formula	system	functional	remark	interatomic distance between bonded O and Hf atoms [Å]	surface–adsorbate O–Si bond length [Å]
fluorinated monoclinic HfO2(001), with 7.6 bridging F per nm²	surface O atom (bonded to 2 Hf, and to Si of the adsorbate; 0.4 Å below the adsorbate-free surface's top heavy atom) beside intact adsorbed SiF4, coverage 0.95 per nm²	r2SCAN+rVV10	one of several forms of this termination; the surface is metastable, as it has a lower form; at best metastable, as a reacted form is lower	2.08	1.66